{"compound": "ordered Cd0.5Hg0.5S0.25Se0.25Te0.5", "space_group": "Pmm2", "method": "Stillinger-Weber (force field)", "cell volume per atom [Å3/atom]": 29.9}
{"compound": "ordered Mg0.25Hg0.5Zn0.25Se", "space_group": "Pmm2", "method": "DFT-HSE06", "calculated E_gap [eV]": 1.04}
{"compound": "Ag2TiCrO4", "space_group": "Imma", "method": "PBE+U", "cell volume per atom [Å3/atom]": 12.7}
{"compound": "ordered Hf0.25Ti0.75Si0.5Ge0.5", "space_group": "Pm", "method": "DFT-r2SCAN", "cell volume per atom [Å3/atom]": 15.9}
{"compound": "InAlO3", "space_group": "R3m", "method": "SevenNet-0+D3(BJ) (machine-learned potential)", "ΔEf [eV atom⁻¹]": -2.38}
{"compound": "Ti3Co2Ni2Si5", "space_group": "Pmm2", "system": "+2% isotropic strain within the (001) plane", "method": "DFT-PBEsol", "mean density of states in a window of roughly ±0.4 eV centred on EF [states/eV per atom]": 0.445}
{"compound": "Zr3SiO4", "space_group": "Imm2", "method": "DFT-PBEsol", "mean density of states in a window of roughly ±0.2 eV centred on EF [states/eV per atom]": 0.342}
{"compound": "Lu4Bi3P", "space_group": "Pm-3m", "method": "DFT-PBEsol", "remark": "without LO-TO splitting", "highest optical phonon frequency at Γ [cm^-1]": 161}
{"compound": "yavapaiite-type BaMoP2O8", "system": "uniaxially strained by +1% along [001]", "method": "DFT-PBEsol", "magnetization M [μB per atom]": 0.17}
{"compound": "CaCdPI", "space_group": "Pmm2", "system": "external pressure of 1 GPa", "method": "PBE+D3(BJ)", "cell volume per atom [Å3/atom]": 34.2}
{"compound": "ordered Sc0.5Ga0.25Al0.25N", "space_group": "P3m1", "system": "-0.8% isotropic strain within the (0001) plane", "method": "DFT-PBE", "calculated E_gap [eV]": 2.79}
{"compound": "ordered Sb2Se0.5Te2.5", "space_group": "R-3m", "system": "-2.25% isotropic strain within the (001) plane", "method": "PET-OMat-S+D3(BJ) (machine-learned potential)", "cell volume per atom [Å3/atom]": 30.4}